DFT results

Calculations on GaIn3Se4 [R3m] (uniaxial strain ∥ [11-20]: -1.6%) with HSE06+D3(BJ) yield a calculated E_g^dir of 1.226 eV, an elastic strain energy of 1.537 meV/atom and a uniaxial stress (tension positive) of -1.156 GPa.